First-principles data

Formula & Symmetry & System & Functional & Calculated direct band gap [eV] \\
\hline
Hg₂Zn₃Se₂Te₃ & R3m & - & HISS & 1.062 \\
strontium tellurate & P2/c & - & PBEsol+D3(BJ) & 1.927 \\
Na4GaI5 & C2/m & (100) surface, 6.6 Å film & r2SCAN & 3.026 \\
MgCd₄Se₂Te₃(010) & Cm & d_slab = 4.5 Å & PBEsol & 2.121 \\